First-principles data

With B3LYP-D4/C-PCM with 12 explicit outer waters, we obtain for aqueous [CrF(OH)3(H2O)2]⁻ (octahedral, quartet) a mean Cr–F bond distance of 1.970 angstrom, a mean chromium–oxygen distance for coordinated OH⁻ of 1.951 angstrom, an average Cr–OH₂ bond length of 2.089 angstrom, a total number of HBs donated to the outer solvating waters of 5 and a number of hydrogen bonds accepted from outer-sphere water molecules of 9.